When gaseous Nb(NtBu)Br3⁺ (doublet, cation of: tribromo(tert-butylimido)niobium) is calculated with ωB97X-D3(BJ), the lowest Hirshfeld spin population (Nα − Nβ) on one Br atom is 0.00 and the maximum Hirshfeld spin population on a single Br atom is 0.11.
When the gas-phase reaction SiCl3OCH(CH2N(CH3)2)(CH3) → CH3N(CH3)CH2CHCH2 + SiCl3OH is calculated with PBE0-D3(BJ) (remark: not checked against measurements), the reaction enthalpy at 298 K is 85.0 kJ mol⁻¹ and the ΔS_reaction (T = 298 K, P = 1 bar) is 206 J/(mol K).